Computed values

According to scalar-relativistic CCSD(T), a pair of neutral F and Tl atoms in vacuum (lowest electronic state found, classical scattering by the repulsive part of the potential, by centre-of-mass energy) (remark: not checked against measurements) has a transport cross-section σtr at E = 100 eV of 3.48 Å², a transport cross-section σtr at E = 300 eV of 2.10 Å², a transport cross-section σtr at E = 1000 eV of 1.08 Å² and a transport cross-section σtr at E = 3000 eV of 0.528 Å². According to scalar-relativistic Hartree-Fock, a pair of neutral Be and Sb atoms in vacuum (lowest electronic state found, classical scattering by the repulsive part of the potential, by centre-of-mass energy) (remark: not checked against measurements) has a transport cross-section σtr at E = 100 eV of 2.57 Å², a transport cross-section σtr at E = 300 eV of 1.38 Å², a transport cross-section σtr at E = 1000 eV of 0.606 Å² and a transport cross-section σtr at E = 3000 eV of 0.249 Å². At the scalar-relativistic r²SCAN level, an isolated pair of neutral Pd and Sb atoms (lowest electronic state found, classical scattering by the repulsive part of the potential, by centre-of-mass energy) (remark: not checked against measurements) shows a transport cross-section σtr at E = 100 eV of 5.32 Å², a transport cross-section σtr at E = 300 eV of 3.50 Å², a transport cross-section σtr at E = 1000 eV of 1.96 Å² and a transport cross-section σtr at E = 3000 eV of 1.07 Å². At the scalar-relativistic ωB97M-V level, a pair of neutral He and O atoms in vacuum (lowest electronic state found, classical scattering by the repulsive part of the potential, by centre-of-mass energy) (remark: not checked against measurements) shows a transport cross-section σtr at E = 100 eV of 0.545 Å², a transport cross-section σtr at E = 300 eV of 0.258 Å², a transport cross-section σtr at E = 1000 eV of 0.0832 Å² and a transport cross-section σtr at E = 3000 eV of 0.0214 Å². According to scalar-relativistic CCSD(T), a pair of neutral Si and Pd atoms in vacuum (lowest electronic state found, classical scattering by the repulsive part of the potential, by centre-of-mass energy) (remark: not checked against measurements; less sure, as one determinant describes the pair poorly) has a transport cross-section σtr at E = 300 eV of 2.27 Å², a transport cross-section σtr at E = 1000 eV of 1.15 Å² and a transport cross-section σtr at E = 3000 eV of 0.553 Å². At the scalar-relativistic MP2 level, a pair of neutral Na and Sr atoms in vacuum (lowest electronic state found, classical scattering by the repulsive part of the potential, by centre-of-mass energy) (remark: not checked against measurements) shows a transport cross-section σtr at E = 100 eV of 3.51 Å², a transport cross-section σtr at E = 300 eV of 1.90 Å², a transport cross-section σtr at E = 1000 eV of 0.936 Å² and a transport cross-section σtr at E = 3000 eV of 0.423 Å². At the scalar-relativistic CCSD(T) level, a pair of neutral Al and Au atoms in vacuum (lowest electronic state found, classical scattering by the repulsive part of the potential, by centre-of-mass energy) (remark: not checked against measurements) shows a transport cross-section σtr at E = 100 eV of 4.00 Å² and a transport cross-section σtr at E = 300 eV of 2.48 Å². At the scalar-relativistic Hartree-Fock level, an isolated pair of neutral C and Ag atoms (lowest electronic state found, classical scattering by the repulsive part of the potential, by centre-of-mass energy) (remark: not checked against measurements) shows a transport cross-section σtr at E = 100 eV of 2.46 Å², a transport cross-section σtr at E = 300 eV of 1.47 Å², a transport cross-section σtr at E = 1000 eV of 0.721 Å² and a transport cross-section σtr at E = 3000 eV of 0.315 Å². According to scalar-relativistic MP2, a pair of neutral Li and C atoms in vacuum (lowest electronic state found, classical scattering by the repulsive part of the potential, by centre-of-mass energy) (remark: not checked against measurements) has a transport cross-section σtr at E = 100 eV of 0.748 Å², a transport cross-section σtr at E = 300 eV of 0.323 Å², a transport cross-section σtr at E = 1000 eV of 0.101 Å² and a transport cross-section σtr at E = 3000 eV of 0.0259 Å². According to scalar-relativistic MP2, a pair of neutral Ba and Hg atoms in vacuum (lowest electronic state found, classical scattering by the repulsive part of the potential, by centre-of-mass energy) (remark: not checked against measurements) has a transport cross-section σtr at E = 100 eV of 6.10 Å² and a transport cross-section σtr at E = 300 eV of 3.99 Å². According to scalar-relativistic ωB97M-V, an isolated pair of neutral Tc and Ta atoms (lowest electronic state found, classical scattering by the repulsive part of the potential, by centre-of-mass energy) (remark: not checked against measurements) has a transport cross-section σtr at E = 100 eV of 4.59 Å², a transport cross-section σtr at E = 300 eV of 3.16 Å², a transport cross-section σtr at E = 1000 eV of 1.90 Å² and a transport cross-section σtr at E = 3000 eV of 1.07 Å². At the scalar-relativistic LDA level, a pair of neutral N and Xe atoms in vacuum (lowest electronic state found, classical scattering by the repulsive part of the potential, by centre-of-mass energy) (remark: not checked against measurements) shows a transport cross-section σtr at E = 100 eV of 3.16 Å², a transport cross-section σtr at E = 300 eV of 1.83 Å², a transport cross-section σtr at E = 1000 eV of 0.868 Å² and a transport cross-section σtr at E = 3000 eV of 0.386 Å². At the scalar-relativistic CCSD(T) level, a pair of neutral B and Mo atoms in vacuum (lowest electronic state found, classical scattering by the repulsive part of the potential, by centre-of-mass energy) (remark: not checked against measurements) shows a transport cross-section σtr at E = 100 eV of 2.35 Å², a transport cross-section σtr at E = 300 eV of 1.34 Å², a transport cross-section σtr at E = 1000 eV of 0.609 Å² and a transport cross-section σtr at E = 3000 eV of 0.260 Å². At the scalar-relativistic ωB97M-V level, a pair of neutral Rb and Xe atoms in vacuum (lowest electronic state found, classical scattering by the repulsive part of the potential, by centre-of-mass energy) (remark: not checked against measurements) shows a transport cross-section σtr at E = 100 eV of 6.22 Å², a transport cross-section σtr at E = 300 eV of 3.61 Å², a transport cross-section σtr at E = 1000 eV of 1.89 Å² and a transport cross-section σtr at E = 3000 eV of 0.991 Å². According to scalar-relativistic CCSD(T), a pair of neutral F and Co atoms in vacuum (lowest electronic state found, classical scattering by the repulsive part of the potential, by centre-of-mass energy) (remark: not checked against measurements) has a transport cross-section σtr at E = 100 eV of 2.22 Å², a transport cross-section σtr at E = 300 eV of 1.26 Å², a transport cross-section σtr at E = 1000 eV of 0.624 Å² and a transport cross-section σtr at E = 3000 eV of 0.283 Å². At the scalar-relativistic PBE0 level, a pair of neutral Sc and Au atoms in vacuum (lowest electronic state found, classical scattering by the repulsive part of the potential, by centre-of-mass energy) (remark: not checked against measurements) shows a transport cross-section σtr at E = 100 eV of 4.34 Å², a transport cross-section σtr at E = 300 eV of 2.76 Å², a transport cross-section σtr at E = 1000 eV of 1.56 Å² and a transport cross-section σtr at E = 3000 eV of 0.828 Å².